Within r²SCAN, a (100) slab of europium rhodium silicide EuRhSi3 (space group I4mm) (EuRhSi3 termination above EuRhSi3) is found to have a sphere-integrated magnetic moment of the topmost europium atoms of 6.79 μB.
Zr substituting for Tb (ZrTb) in rubidium terbium yttrium oxide Rb2TbYO4 (space group P-3m1) was studied in r2SCAN with HSE06 band edges (remark: further charges may be stable), where its ZPL for capture of a valence-band hole (initial charge state 0) equals 4.49 eV, its relaxation energy E_rel (hole capture, initial charge 0) equals 1.04 eV, its mean energy of the phonons coupled to hole capture by a centre of charge 0 equals 57 meV, its HR factor S, lower limit (h⁺ capture, charge state 0) equals 18.2, its classical energy barrier for hole capture by multiphonon emission at charge 0 equals 2.85 eV and its PL peak position for radiative hole capture by the 0 charge state equals 3.45 eV.
Vanadium substituting for Sc in ordered Sc0.25Ga0.75N (space group Cm) (in the growth that favours it most) was studied in r2SCAN with HSE06 band edges (remark: further charges may be stable), where its formation energy in the +2 charge state with the Fermi level at the valence band maximum equals -4.20 eV, its formation energy in the +1 charge state with the Fermi level at the valence band maximum equals -2.36 eV and its formation energy in the 0 charge state with the Fermi level at the valence band maximum equals 0.29 eV.
Within HSE06, a (10-12) slab of ordered Ba0.5Sr0.5AgP (space group P-3m1) (P termination above Ag, from the bulk band edges) is found to have an ionisation energy of 3.05 eV.
A (110) slab of Cu2MgSiTeSe3 (space group Cm) (a half layer of Mg termination above Se, from the bulk band edges) was studied in HSE06, where its ionisation energy equals 6.08 eV.
Within r²SCAN, a (001) slab of monoclinic LaSc3(BO3)4 (space group C2/c) (2 O termination above Sc and, on the other side, O termination above O and B) is found to have an average surface formation energy of 0.92 J/m2, a height of occupied surface states above the valence-band maximum (VBM) of 0.71 eV and an isotropic part of the mean tensile surface stress of 1.3 N/m.
A (110) slab of Pt-In compound Pt3In7 (space group Im-3m) (a half layer of In termination above Pt) was studied in r²SCAN, where its work function φ equals 4.13 eV.
Sn migration by the vacancy mechanism in CoSi2 (space group Fm-3m) (fluorite-type, on Co's site, paired with a vacancy of Co) was studied in r²SCAN (remark: In r2SCAN the search met a form with two or more host atoms on other elements' sites, 1.5 eV under the path's top), where its migration energy (Em) for three-dimensional transport equals 3.12 eV.